monoclinic HfO₂, Taᵢ defect, total magnetization (μB): 0 for q = +1, 1 for q = 0 / DD-r2SCAN (remark: a lower electronic state was found; such values missed their lab check) / relaxation energy in charge state +1, from the equilibrium geometry of charge state 0 0.88 eV / Huang–Rhys factor for lattice relaxation after the charge-state change 0 → +1, evaluated in charge state +1 32 / effective harmonic phonon energy of the q = +1 potential energy curve in the +1/0 configuration coordinate diagram 21 meV / relaxation energy in charge state 0, from the equilibrium geometry of charge state +1 1.35 eV / Huang–Rhys factor for lattice relaxation after the charge-state change +1 → 0, evaluated in charge state 0 47 / effective harmonic phonon energy of the q = 0 potential energy curve in the +1/0 configuration coordinate diagram 25 meV
quartz (SiO₂) (P3₂21), Ptᵢ defect, total magnetization (μB): 1 for q = +1, 0 for q = 0 / DFT-r2SCAN (remark: such values missed their lab check) / relaxation energy in charge state +1, from the equilibrium geometry of charge state 0 1.61 eV / Huang–Rhys factor for lattice relaxation after the charge-state change 0 → +1, evaluated in charge state +1 82 / effective harmonic phonon energy of the q = +1 potential energy curve in the +1/0 configuration coordinate diagram 16 meV / relaxation energy in charge state 0, from the equilibrium geometry of charge state +1 1.64 eV / Huang–Rhys factor for lattice relaxation after the charge-state change +1 → 0, evaluated in charge state 0 76 / effective harmonic phonon energy of the q = 0 potential energy curve in the +1/0 configuration coordinate diagram 18 meV
diamond cubic Si (Fd-3m), interstitial Nb, net spin 1 μB at charge 0 and 0 μB at charge -1 / DFT-HSE06 (remark: such values missed their lab check) / relaxation energy in charge state 0, from the equilibrium geometry of charge state -1 0.08 eV / Huang–Rhys factor for lattice relaxation after the charge-state change -1 → 0, evaluated in charge state 0 3.1 / effective harmonic phonon energy of the q = 0 potential energy curve in the 0/-1 configuration coordinate diagram 25 meV / relaxation energy in charge state -1, from the equilibrium geometry of charge state 0 0.07 eV / Huang–Rhys factor for lattice relaxation after the charge-state change 0 → -1, evaluated in charge state -1 2.8 / effective harmonic phonon energy of the q = -1 potential energy curve in the 0/-1 configuration coordinate diagram 26 meV
4H-SiC (P63mc), Pd on Si's site, on the hexagonal site of Si, net spin 2 μB at charge 0 and 3 μB at charge -1 / DFT-HSE06 (remark: such values missed their lab check) / relaxation energy in charge state 0, from the equilibrium geometry of charge state -1 0.28 eV / Huang–Rhys factor for lattice relaxation after the charge-state change -1 → 0, evaluated in charge state 0 3.9 / effective harmonic phonon energy of the q = 0 potential energy curve in the 0/-1 configuration coordinate diagram 60 meV / relaxation energy in charge state -1, from the equilibrium geometry of charge state 0 0.29 eV / Huang–Rhys factor for lattice relaxation after the charge-state change 0 → -1, evaluated in charge state -1 4.0 / effective harmonic phonon energy of the q = -1 potential energy curve in the 0/-1 configuration coordinate diagram 63 meV